DFT results

Calculations on one Ir atom on free-standing pristine monolayer 1H-MoTe2 with RPBE on r2SCAN+rVV10 geometries (remark: the same calculation in r2SCAN+rVV10 missed its lab check) yield a binding energy (at its deepest site, against the free atom, positive if bound) of 4.19 eV and an energy relative to the free atom (at the transition state for passing through) of -2.36 eV.

With DD-r2SCAN, we obtain for an arsenic dopant on an oxygen site (AsO) in monoclinic hafnium oxide (P2₁/c) (O site with Hf coordination number 3 and average bond distance 2.08 Å, supercell moment 1 μB for charge 0, 0 μB for charge -1) (remark: one charge is never the lowest (negative U); the host also self-traps holes; such values missed their lab check) an emission width at 0 K (hole capture at charge -1) of 0.49 eV.

With ωB97M-V/SMD//B3LYP-D4, we obtain for the second transition state in the aqueous cleavage of the Si-Si bond of Si(SiH3)2(OH)-SiH3 (a cluster model of silicon) by F⁻ (3 further explicit waters, etchant at 1 mol/L, associative path; at this point: Si-Si breaks and H transfer) a Si-Si Wiberg bond order (bond to the leaving group) of 0.07, an intrinsic atomic orbital charge on the central Si of 1.10 e and an intrinsic atomic orbital charge on the leaving Si of -0.27 e.

Calculations on a surface Zr atom (bonded to 6 O, and to O of the adsorbate; 1.7 Å below the adsorbate-free surface's top heavy atom) beside reacted acetic acid (split into C2H3O2 (on Zr) and H (on O)) on hydroxylated monoclinic ZrO₂(1̄11) surface (4.5 bridging OH/nm²) (adsorbate coverage of 0.75 per nm²) with PBEsol ΔSCF on r2SCAN+rVV10 geometries (remark: its lab check passed, but had no case like this; its calibration, in a metal, may not carry over; other products may be lower; less sure for a transition metal in a compound) yield a core-level Zr 3d5/2 binding energy (from the vacuum level of the adsorbate-free surface, calibrated to one measured line) of 185.92 eV.

With DFT-PBEsol, we obtain for Sn₂Li₅ (R3̄m) (cell and coordinates from the r²SCAN meta-GGA) a ballistic conductance per area (across the (0001) plane) of 0.316 ×10¹⁵ S/m², a ballistic conductance per area (across the (10-10) plane) of 0.317 ×10¹⁵ S/m², a ballistic conductance per area (across the (11-20) plane) of 0.311 ×10¹⁵ S/m² and a ballistic conductance per area (across the (10-11) plane) of 0.322 ×10¹⁵ S/m².

With ωB97M(2) with measured sublimation enthalpies, we obtain for the reaction Ru(C6H6)(chd)(g) + 31/2 O2(g) → Ru(s) + 12 CO2(g) + 7 H2O(g) (chd: 1,3-cyclohexadiene) (remark: the same calculation in ωB97M-V missed its lab check) a reaction enthalpy at 298 K of -67.51 eV.

Calculations on wurtzite AlN alloyed with Zn and Zr at 8.33% and 8.33% of the cation sites, respectively ((0001) film, -1% epitaxial strain, one Al₄₀Zn₄Zr₄N₄₈ SQS supercell) with DFT (LDA) (remark: the same calculation in r2SCAN+rVV10 missed its lab check) yield an optical permittivity perpendicular to c of 5.03 and an optical permittivity along c of 5.37.

With PBEsol ΔSCF on r2SCAN+rVV10 geometries, we obtain for a C atom (bonded to 3 H and C; one of 2 alike) of intact adsorbed AlMe2(OiPr) on NH₂/NH-terminated a-Si₃N₄ (4.3 NH₂ nm⁻², 4.3 NH nm⁻²) (adsorbate coverage of 0.86 per nm²) (remark: its lab check passed, but had no case like this; one small patch, and a learned potential made the glass; the surface is metastable, as it has a lower form) a core-level C 1s binding energy (from the vacuum level of the adsorbate-free surface, calibrated to one measured line) of 288.43 eV.

Calculations on SiMe3(NMe2) adsorbed on amorphous Al2O3 with 7.2 F per nm² (coverage 0.90 per nm², intact) with r2SCAN+rVV10 (remark: one small patch, and a learned potential made the glass; the surface is metastable, as it has a lower form; a bond of the surface opens) yield a shortest bond from adsorbate N to surface Al of 2.02 Å, a largest change in Si-N bond length on adsorption of 0.117 Å, a largest change in C-N bond length on adsorption of 0.056 Å and a largest change in Si-C bond length on adsorption of -0.024 Å.

Calculations on tetragonal (P42/nmc) Hf0.5Zr0.5O2 with Nb on 12.5% of the cation sites and N on 6.25% of the anion sites (stress-free, one quasi-random Hf14Zr14Nb4O60N4 cell) with DFT (LDA) (remark: the same calculation in r2SCAN+rVV10 missed its lab check) yield a mean static permittivity (at fixed strain) of 58.7, a lowest principal static permittivity (at fixed strain) of 19.7, a middle principal static permittivity (at fixed strain) of 58.9 and a highest principal static permittivity (at fixed strain) of 97.7.

With HSE06-D3(BJ)//r2SCAN+rVV10, we obtain for the reaction Al(CH3)2* + F* → Al vacancy + AlF(CH3)2(g) at a top Al atom (originally bonded to 5 F) on α-AlF3(01-12) at its fivefold site (1.92 nm² cell) (remark: not checked against measurements) a desorption energy of the etch product of 3.00 eV.

Calculations on randomly placed Pt atoms on Al sites in PtAl (P213) (6.2 per 100 lattice sites, or 12% of the Al sites, atoms at rest, averaged over directions) with r2SCAN + Kubo-Greenwood on PBEsol geometries (remark: not checked against measurements; the host has few or slow carriers, so it may be off severalfold; spin-orbit coupling, which is left out, would probably raise it) yield a residual resistivity of 100 μΩ cm and a residual resistivity per defect concentration of 16 μΩ cm per % of sites.

Calculations on one N atom replacing one O atom in amorphous In-Ga oxide (In:Ga atomic ratio 1:2) (O site originally coordinated by three Ga atoms at 1.87, 1.88 and 2.04 Å) with HISS (remark: a learned potential made the glass; not checked against measurements, and a related check on crystals missed; one site in one model) yield a transition level below conduction band (+1/-1) of 1.19 eV and a transition level above valence band (+1/-1) of 2.76 eV.

Calculations on polar orthorhombic (Pca21) HfO2 with Fe on 12.5% of the cation sites and compensating vacancies on 3.12% of the O sites (stress-free, one quasi-random Hf28Fe4O62 cell, uniform polarization reversal through the tetragonal structure) with r2SCAN+rVV10 (remark: not checked against measurements) yield a switching barrier of 88.0 meV per formula unit, an energy of the reversed state relative to the start, with the dopants left in place of 65.8 meV per formula unit and a spontaneous polarization (half the charge switched along c) of 43.8 μC/cm².

Calculations on initially unpassivated, dimerized silicon (100) in the buckled p(2×2) structure, after adsorbing 1.7 bromine atoms per nm² (1.18 nm² slab cell) with r2SCAN+rVV10 (remark: this method missed its lab check on level shifts) yield a shift of the vacuum level from the unmodified surface (against the potential deep in the slab) of 0.20 eV.

Calculations on the reaction Ir(C2H5)Cl2* → Ir(C2H4)Cl2* + H* on Ir(111) with RPBE//rev-vdW-DF2 (remark: further bonds break past the saddle) yield an activation barrier from the adsorbed reactant of 0.19 eV.

Calculations on the reaction Mo(CO)2* → Mo(CO)* + CO* on Si-terminated Mo3Si(110) with harmonic transition-state theory on r2SCAN+rVV10//rev-vdW-DF2 (remark: the same calculation in rev-vdW-DF2 missed its lab check on barriers; no saddle, as the path falls straight to the products) yield a log10 of the forward rate constant in s⁻¹ (200 °C) of 7.7, a log10 of the forward rate constant in s⁻¹ (300 °C) of 8.5, a log10 of the forward rate constant in s⁻¹ (400 °C) of 9.0 and a log10 of the backward rate constant in s⁻¹ (300 °C, per site at unit coverages) of 9.9.

Calculations on a Ga atom (bonded to 4 O; 3.73 Å from the defect) at an O vacancy holding two H (charge +2; as one H on metal and a hydroxyl; the missing O was bonded to 4 Zn; nearest metals Zn at 2.0 Å, Zn at 2.3 Å, Zn at 2.3 Å, Zn at 2.3 Å and Zn at 3.5 Å) in amorphous phase of In-Ga-Zn-O with 1:1:4 cation stoichiometry with HSE06 on r2SCAN geometries (remark: such values missed their lab check; a learned potential made the glass) yield a quadrupole coupling C_Q of ⁷¹Ga of 16.9 MHz.

Calculations on a junction of two fcc Cu(111) electrodes with 12 S atoms per nm² between them (bottom-up layer sequence, 0° between close-packed rows, leads aligned with one another) with RPBE (remark: the same calculation in r2SCAN missed its lab check; an idealized interface; the parted faces rebuild) yield a work of separation (at the weakest cut) of 0.22 J/m².

Calculations on one CO2 molecule in low-k organosilicate glass (SiCOH) with a 2:3 CH3:Si ratio (Si₂₇C₁₈O₄₅H₅₄ supercell) (at the transition state in the bottleneck of one simulation cell, centered 1.68 Å from the nearest atom of the unperturbed glass, shortest contact O···H 2.33 Å) with r2SCAN+rVV10 (remark: the glass is a bond-switching model) yield a Bader charge of the molecule of -0.03 e, a longest bond length in the molecule of 1.168 Å, a largest displacement of an atom of the glass of 1.21 Å and a strain energy of the glass of 0.29 eV.

With ωB97M-V/SMD//B3LYP-D4 with no outer waters, we obtain for aqueous [Ga(C5HF6O2)(H2O)4]²⁺ (octahedral, singlet, ligand bound by 2 carbonyl O; ligand, in any protonation state: hexafluoroacetylacetonate) an intrinsic atomic orbital charge on Ga of 1.40 e, an intrinsic atomic orbital charge on the hexafluoroacetylacetonate ligand of -0.40 e, a mean intrinsic atomic orbital charge per water ligand of 0.25 e and an intrinsic atomic orbital charge on the most positive H of 0.460 e.

With DD-r2SCAN, we obtain for a carbon dopant on a silicon site (CSi) in quartz (silica) (P3₂21) (M_tot = 1 μ_B at q = +1, M_tot = 0 μ_B at q = 0) (remark: one vibration describes it poorly; the carrier changes its orbital on the way; from an extrapolated curve; such barriers missed their lab check, and real ones can be far lower) a classical capture barrier from the configuration-coordinate curves (hole capture at charge 0) of 0.00 eV.

Calculations on gaseous SO (name: sulfur monoxide) with binary-encounter-Bethe (BEB) theory on Hartree-Fock orbitals with an ωB97M-V threshold (remark: not checked against measurements) yield a total electron-impact ionization cross section at 12 eV of 0.178 Å², a total electron-impact ionization cross section at 15 eV of 0.589 Å², a total electron-impact ionization cross section at 20 eV of 1.44 Å², a total electron-impact ionization cross section at 30 eV of 2.83 Å², a total electron-impact ionization cross section at 50 eV of 4.05 Å² and a total electron-impact ionization cross section at 70 eV of 4.39 Å².

With DFT-r2SCAN, we obtain for the polar o-phase of Hf₀.₅Zr₀.₅O₂ (Pca2₁) ((111) film, +1% biaxial strain, Hf₁₆Zr₁₆O₆₄ SQS cell, homogeneous polarization switching with polar and spacer layers interchanged) (remark: not checked against measurements; another path to the same state is lower) a switching barrier of 61.2 meV per formula unit.